When the gas-phase dissociation OsOF4⁺ → OsOF3⁺ + F is calculated with ωB97M-V//ωB97X-D3(BJ) (remark: not checked against measurements; far from the other functionals), the ΔE_diss(0 K) is 3.12 eV.